DFT results

Formula, Space group, System, Method, Remark, Result
Ga2Se2Te, I4_1md, biaxially strained by +1.5% in the (001) plane, HSE06, doubtful, hole mass (harmonic mean over directions) 0.534 m_e
Ba2ZrS2Te2, I4/mmm, +3% uniaxial deformation along [001], PBE0-1/3, -, calculated smallest direct gap 1.741 eV
YNb2Al4, I4/mmm, -, r2SCAN, -, lowest optical phonon at the zone centre (negative if imaginary) 135.7 cm⁻¹
lead metavanadate (PbV2O6), P-31m, same cell size and shape as CaV2O6, vdW-DF-cx, -, density of states within about 0.2 eV of the Fermi level 0.148 states/eV per atom
Hf2NbMn3, R-3m, -, optPBE-vdW, -, formation energy -0.20 eV/atom
MgVI4, C2/m, up-up-down magnetic order, LDA, -, net magnetic moment 0.17 μB/atom
nickel germanate (Ni2GeO4), Fd-3m, -1.5% uniaxial deformation along [110], MACE-MPA-0 (machine-learned potential), -, "energy relative to the unstrained cell 1.700 meV/atom; uniaxial stress, positive in tension -3.521 GPa"
GaAl4BP6, Cm, +1% uniaxial strain along [010], PBEsol, -, "hole mass (harmonic mean over directions) 0.374 m_e; energy relative to the unstrained cell 0.763 meV/atom; uniaxial stress, positive in tension 1.321 GPa"